- NaGeCl3 (R3c, No. 161), +2.25% (0001) biaxial strain, out-of-plane dimension fixed: r2SCAN+D3(BJ)-ATM lowest optical phonon at the zone centre (negative if imaginary) 38.84 cm⁻¹, mean electronic relative permittivity 2.707, long-wavelength refractive index (mean over directions) 1.645, birefringence (extraordinary less ordinary index) -0.035
- LaIn2BiTe4 (P2/m, No. 10), biaxial ε∥ = +2.4%, (001) plane: SevenNet-l3i5 (machine-learned potential) lowest optical phonon at the zone centre (negative if imaginary) 19.55 cm⁻¹